Within GGA-PBE, orthorhombic BBaMnPd3 (Pnma) is found to have an a of 6.090 Å, a lattice parameter b of 5.995 Å and a cell length c of 11.92 Å.

Within LDA, RuPtNi2Si4 (Pm) (+3% uniaxial strain along [100]) is found to have an electronic density of states near the Fermi level (within about 0.2 eV) of 0.296 states/eV per atom.

rhombohedral CdSe3Te4Zn6 (R3m) was studied in LAK (remark: doubtful: it includes the strain energy of another functional's geometry), where its enthalpy of formation equals -0.7 eV atom⁻¹.

Within GGA-PBE, L12 Fe3Pd (Pm-3m) is found to have an enthalpy of formation of 0.1 eV atom⁻¹.

trigonal C4HfSi3 (P3m1) (under an applied pressure of 10 GPa) was studied in GFN1-xTB (tight binding), where its m_e* equals 3.23 mₑ.

Within BLYP, cubic rubidium zinc fluoride is found to have a theoretical minimum vertical band gap of 4.627 eV.

smithsonite (zinc carbonate) (R-3c) was studied in GW (G0W0@PBE), where its theoretical minimum vertical band gap equals 6.853 eV.

Sr2NbZrO6 (P4/mmm) was studied in MACE-MPA-0 (machine-learned potential) (remark: without LO-TO splitting), where its highest phonon wavenumber at q = 0 (without LO–TO splitting) equals 667 1/cm.